the dissociation of adsorbed CCOH into adsorbed CCO and H on Ir(100) was studied in RPBE//rev-vdW-DF2, where its activation barrier from the adsorbed reactant equals 1.19 eV.
CH3CH(CH3)OH(ads) → CH3CH(CH2)OH(ads) + H(ads) on acetylacetonate-covered Ru(0001) (2.5 ligands/nm²) (1.59 nm² cell, acac: acetylacetonate) was studied in RPBE//rev-vdW-DF2 (remark: the reactant is unbound in this method, so this means little), where its activation barrier from the adsorbed reactant equals 1.03 eV.
Within rev-vdW-DF2, the reaction Mo(CH2CHCH2)Cp(CO)2* → MoCp(CO)2* + CH2CHCH2* on Mo(110) precovered with 4.6 O per nm² (1.75 nm² cell) (remark: this method missed its lab check on clean surfaces' barriers) is found to have an activation barrier from the adsorbed reactant of 0.46 eV.
the dissociation of adsorbed N2H4 into adsorbed NH2NH and H on Rh(100) was studied in RPBE//rev-vdW-DF2, where its activation barrier from the adsorbed reactant equals 0.87 eV and its energy of the transition state relative to the gas-phase reactant equals 0.11 eV.